crystal & space group & system & functional & remark & result \\
\hline
RbTiOSe & Pmm2 & - & vdW-DF2 & - & near-Fermi-level density of states (DOS, window half-width ≈ 0.2 eV) 0.403 states/eV per atom; average electron speed at the Fermi level 1.623 10⁵ m/s; spin polarisation near the Fermi level 91.89 %; maximum site-projected spin moment 0.929 μB \\
NiTa$_{2}$ & Fm$\bar{3}$m & +1.6% [001] uniaxial strain & DFT (PBEsol) & - & near-Fermi-level density of states (DOS, window half-width ≈ 0.2 eV) 1.222 states/eV per atom; strain energy per atom 1.871 meV/atom; σ$_{uniaxial}$ (tensile > 0) 2.501 GPa \\
Mn2SSe & R-3m & - & DFT (PBEsol) & not the ground state & near-Fermi-level density of states (DOS, window half-width ≈ 0.2 eV) 0.616 states/eV per atom; average electron speed at the Fermi level 4.453 10⁵ m/s; spin polarisation near the Fermi level -20.16 %; maximum site-projected spin moment 3.709 μB \\
Ba2PbSnO6 & P4/mmm & +0.5% biaxial strain in the (001) plane & r2SCAN meta-GGA & doubtful & near-Fermi-level density of states (DOS, window half-width ≈ 0.2 eV) 0.027 states/eV per atom \\